{"compound": "bare W(110)", "system": "reaction Mo(NMe2)4 → C8H23MoN4* + H* (by C-H scission; Mo(NMe2)4 = tetrakis(dimethylamido)molybdenum), 1.13 nm² cell", "method": "RPBE//r2SCAN+rVV10", "remark": "r2SCAN+rVV10 missed its lab check on barriers; other bonds change too", "transition-state energy (relative to the separated reactants) [eV]": -0.19}
{"compound": "methylated a-SiO2 representing SiOCH, with surface densities of 2.8 nm⁻² for Si-CH3 and 1.4 nm⁻² for OH", "system": "reaction O-H* + RuCpEt(CO)2 → O-Ru(C5H5)(CO)2* + C2H6 (RuCpEt(CO)2 = dicarbonyl(cyclopentadienyl)(ethyl)ruthenium) at a full inhibitor layer of bis(dimethylamino)dimethylsilane (bound by SiMe2(NMe2)2 + H* → SiC4H12N* + C2H7N; 0.7 per nm²), A = 1.45 nm² per cell", "method": "HSE06-D3(BJ)//r2SCAN+rVV10", "remark": "not checked against measurements; an unconfirmed saddle; one patch of a glass that a learned potential made; the slab may have a lower form", "transition-state energy (relative to the separated reactants) [eV]": 1.64, "activation barrier (from the adsorbed state) [eV]": 2.36, "shift of the transition-state energy by the inhibitor (inhibited less uninhibited surface, each at its best site) [eV]": 0.84}
{"compound": "Ru(0001) (clean surface)", "system": "reaction HBpin → C6H12BO2* + H* (by C-H scission; HBpin = pinacolborane), A = 1.01 nm² per cell", "method": "r2SCAN+rVV10", "remark": "this method missed its lab check on barriers; other bonds change too", "transition-state energy (relative to the separated reactants) [eV]": -1.44, "largest barrier from a minimum on the path itself [eV]": 0.59}
{"compound": "amorphous Si3N4 film surface with NH2 and NH site densities of 4.3 and 4.3 nm⁻², respectively", "system": "reaction Mo(NMe2)4 → MoC8H24N4* (in which the surface's N-Si bond parts; Mo(NMe2)4 = tetrakis(dimethylamido)molybdenum), A = 1.16 nm² per cell", "method": "rev-vdW-DF2//r2SCAN+rVV10", "remark": "r2SCAN+rVV10 missed its lab check on barriers; a structure isn't fully relaxed; its edge-sharing tetrahedra may be unusually reactive; one patch of a glass that a learned potential made; the slab has a lower form", "transition-state energy (relative to the separated reactants) [eV]": 0.81}
{"compound": "a-Al2O3 with a surface OH coverage of 7.2 per nm²", "system": "reaction O-[C3H9Si]* + MoO2Cl2 → O-MoO2Cl* + [C3H9Si]Cl at a full inhibitor layer of chlorotrimethylsilane (bound by SiMe3Cl + H* → SiC3H9* + HCl; 2.7 per nm²), less one molecule per cell,, A = 1.11 nm² per cell", "method": "ωB97M-V//r2SCAN+rVV10", "remark": "not checked against measurements; one patch of a glass that a learned potential made; the slab has a lower form", "transition-state energy (relative to the separated reactants) [eV]": 0.20, "activation barrier (from the adsorbed state) [eV]": 1.38, "reaction energy (from the separated reactants to the adsorbed products) [eV]": -0.69, "reaction energy (from the separated reactants to the separated products) [eV]": -0.16}
{"compound": "bare Cu(111)", "system": "reaction [C5HF6O2]* + HfCp(NMe2)3 → NMe2* + [C5HF6O2]Hf(C5H5)(NMe2)2* (HfCp(NMe2)3 = (cyclopentadienyl)tris(dimethylamido)hafnium) at a full inhibitor layer of hexafluoroacetylacetone (enol) (bound by Hhfac → C5HO2F6* + ½ H2; 2.7 per nm²), less one molecule per cell,, 1.48 nm² cell", "method": "optB88-vdW//r2SCAN+rVV10", "remark": "not checked against measurements", "transition-state energy (relative to the separated reactants) [eV]": 0.33, "activation barrier (from the adsorbed state) [eV]": 1.76, "reaction energy (from the separated reactants to the adsorbed products) [eV]": -0.34}
{"compound": "amorphous Ta2O5", "system": "reaction Ta-O + HF → Ta-F + H-O of one molecule with one Ta-O bond, at one 2.07 Å bond picked as typical, with the attacked Ta bonded to 6 O, and the leaving O to 3 Ta at angles of 106° and 106° to the bond", "method": "rev-vdW-DF2 on r2SCAN+rVV10 geometries", "remark": "barely checked against measurements; a learned potential made the glass; other bonds change too; probably about 0.2 eV too low, to judge by coupled cluster on molecules; the search is unsure in glasses with a metal; the attacked bond doesn't fully break; a higher saddle may lie on the way", "transition-state energy (relative to the free gas and the empty glass) [eV]": 1.49, "activation barrier (from the molecule's lowest state beside the bond) [eV]": 1.59}
{"compound": "Cu2O(100) with 5.6 bridging OH per nm² (a model of copper's native oxide)", "system": "reaction [C4H10O3P]* + Ru(tmm)(CO)3 → [C4H10O3P]Ru(tmm)(CO)2* + CO (Ru(tmm)(CO)3 = tricarbonyl(trimethylenemethane)ruthenium) at a full inhibitor layer of butylphosphonic acid (bound by BuPO3H2 + OH* → PC4H10O3* + H2O; 5.6 per nm²), 1.43 nm² cell", "method": "HSE06-D3(BJ)//r2SCAN+rVV10", "remark": "not checked against measurements; from a constrained structure, not a true saddle", "transition-state energy (relative to the separated reactants) [eV]": 7.00, "activation barrier (from the adsorbed state) [eV]": 7.38}